DFT results

Formula  Symmetry  System  Theory  Remark  Result
Pd6AgSb  P4/mmm  Cd substituting for Ag, 1 in 4  TM  doubtful: it includes the strain energy of another functional's geometry  substitution energy -0.93 eV
SnTe3 (110) surface  No. 129  9.3 Å thick film  LDA  -  work function 4.63 eV
CuPd2Mg6  No. 164  -  PBEsol  -  density of states within about 0.4 eV of the Fermi level 0.335 states/eV per atom
TaSnO3 (100) surface  No. 5  10.3 Å thick film  HSE12  doubtful: it includes the strain energy of another functional's geometry  surface energy 0.67 J/m²
MgWRh2  P4/mmm  -  PET-OMat-S (machine-learned potential)  without LO-TO splitting  highest zone-center phonon 293 cm⁻¹
YBa2B2O6Cl  No. 11  La_Y, site fraction 1/4  PET-OMat-S (machine-learned potential)  -  substitution energy 0.41 eV
AgAlSnTe4  I-4  Zn substituting for Al, 1 in 5  r2SCAN  -  lattice constant a 6.271 Å; lattice constant c 11.97 Å; mean distance from the doped site to its 4 nearest neighbours 2.657 Å; change in volume per atom -1.103 %
Mo6Nb5Ti  No. 71  Ti_Mo⁰ (next to 7 Nb and 1 Ti), 24-atom cell, chemical potentials of the pure elements  r2SCAN  -  formation energy 0.14 eV